Crystal & Symmetry & System & Method & Remark & Result \\
\hline
(10-10) TiCrSb2 surface & P-3m1, #164 & film 14.0 angstroms in thickness & PET-OMat-S (machine-learned potential) & - & surface energy per unit area 0.93 J/m2 \\
ordered Si0.5Ge0.5 & P3m1, #156 & Sb atom occupying a Ge lattice site (site 5 of 6), 1 out of 18 & DFT-PBEsol & - & ΔE_sub 0.93 eV \\
VNbS4 & Cmmm & (100) surface, 4.1 Å film & DFT-PBE & doubtful: it includes the strain energy of another functional's geometry & surface energy per unit area 0.77 J/m2 \\
Ba2SrCdFe2O6 & C2/m, #12 & - & vdW-DF-cx & - & average volume per atom 15.2 Å3/atom \\